Simulation summary

According to HSE06 on r2SCAN geometries, an O atom (bonded to 2 In, 1 Ga and 1 Zn; 2.59 Å from the defect) at an O vacancy holding one H (charge +1; as H on metal; the missing O was bonded to 2 In and 2 Zn; nearest metals Zn at 1.8 Å, Zn at 1.8 Å, In at 2.6 Å, In at 2.7 Å and Ga at 2.8 Å) in amorphous InGaZnO4 (cooled at 270 K/ps) (remark: such values missed their lab check; a learned potential made the glass) has a C_Q (e²qQ/h) of ¹⁷O of 3.16 MHz.